Simulation summary

With AFQMC on cohesion (against r2SCAN+rVV10), we obtain for β-SbO2 an AFQMC correction to the cohesive energy of -0.15 eV/atom.
With r²SCAN, we obtain for Li3Ni2Ga3O8 [No. 166] a maximum local magnetic moment of 1.57 μ_B, a saturation magnetic polarisation Js of 0.00 T and an energy of the lowest non-ferromagnetic order relative to the ferromagnetic state of -192 meV per magnetic atom.
Calculations on ZrTi2Cr3Ge3 [Amm2] with r²SCAN yield a total magnetic moment per atom of 0.6 μB per atom.
Calculations on CaY2Se4 [No. 10] with HSEsol yield an E_form of -2.2 eV/atom.
With r2SCAN+rVV10, we obtain for La2GeI2 [No. 62] a total magnetic moment per atom of 0.0 μB per atom.
With r2SCAN+U, we obtain for KCoCl3 [No. 221] a maximum local magnetic moment of 2.64 μ_B, a saturation magnetic polarisation Js of 0.00 T and an energy of the lowest non-ferromagnetic order relative to the ferromagnetic state of -85 meV per magnetic atom.
Calculations on Ni in an interstitial position in MoOs2Ir [No. 63] with r²SCAN yield an E_bind (single Ni interstitial) of -4.70 eV, a lattice volume expansion due to a single nickel interstitial of 22.0 Å3 and a change in total cell magnetisation on addition of one nickel atom of 0.00 μ_B.
Calculations on RbVTe2 [No. 164] with PBE yield an E_form of -0.6 eV/atom.